Computed values

Task: estimate the PBE+D3(BJ) result for HfZrSe2Te2 in P2/m.
Answer: lattice constant a 6.420 Å, lattice constant b 3.755 Å and lattice constant c 6.592 Å

Q: What does PBE give for Hf2GeSiO8 in I-4?
A: The lattice constant a is 4.830 Å and the lattice constant c is 10.61 Å.